## step Al(C2H5)3* → Al(C2H5)2* + C2H5* on the (110) surface of NiAl, Al/Ni-terminated, precovered with 1.2 iPr-dad per nm², 1.64 nm² cell, iPr-dad: 1,4-diisopropyl-1,4-diazabutadiene
harmonic transition-state theory on optB88-vdW//rev-vdW-DF2 results
remark: the same calculation in rev-vdW-DF2 missed its lab check on clean surfaces' barriers; no saddle, and the path may rise further; may be too fast, as any rise to the separated fragments isn't counted
log10 of the forward rate constant in s⁻¹ (200 °C): 12.5
log10 of the forward rate constant in s⁻¹ (300 °C): 12.6
log10 of the forward rate constant in s⁻¹ (400 °C): 12.8
log10 of the reaction probability per collision from the gas (300 °C, if the layer doesn't block it): 0.0

## the reaction Si3H8* → SiH3SiH2SiH2* + H* on Si-terminated tetragonal WSi2(112) precovered with 6.4 Br per nm², 1.24 nm² cell
harmonic transition-state theory on RPBE//rev-vdW-DF2 results
remark: the surface itself rearranges; the layer has a lower arrangement that the search missed; the layer rearranges into a higher form than its reference, and a lower one may exist; the saddle is mainly another motion than the bond's breaking; the reactant is unbound in this method, so this means little
log10 of the forward rate constant in s⁻¹ (200 °C): -9.4
log10 of the forward rate constant in s⁻¹ (300 °C): -5.8
log10 of the forward rate constant in s⁻¹ (400 °C): -3.2

## step IrCl3* + Si* → IrCl2* + SiCl* on Ir(111) with a preadsorbed Si coverage of 7.8 nm⁻², lateral cell area: 1.03 nm²
harmonic transition-state theory on optB88-vdW//rev-vdW-DF2 results
remark: the same calculation in rev-vdW-DF2 missed its lab check on clean surfaces' barriers; the surface itself rearranges; a pose with a barely broken bond is lower; an adsorbed state may be short-lived; it may split as it lands; only an estimate, as no saddle converged; may be too fast, as any rise to the separated fragments isn't counted
log10 of the forward rate constant in s⁻¹ (200 °C, per site at unit coverages): 13.0
log10 of the forward rate constant in s⁻¹ (300 °C, per site at unit coverages): 13.1
log10 of the forward rate constant in s⁻¹ (400 °C, per site at unit coverages): 13.1

## the reaction Rh(EtCp)(chd)* → Rh(EtCp)* + chd* on Rh(100), chd: 1,3-cyclohexadiene
harmonic transition-state theory on optB88-vdW//rev-vdW-DF2 results
remark: the same calculation in rev-vdW-DF2 missed its lab check on barriers; the path may rise further; only an estimate, as no saddle converged
log10 of the forward rate constant in s⁻¹ (200 °C): 11.2
log10 of the forward rate constant in s⁻¹ (300 °C): 11.5
log10 of the forward rate constant in s⁻¹ (400 °C): 11.6
log10 of the backward rate constant in s⁻¹ (300 °C, per site at unit coverages): -11.6
log10 of the reaction probability per collision from the gas (300 °C): 0.0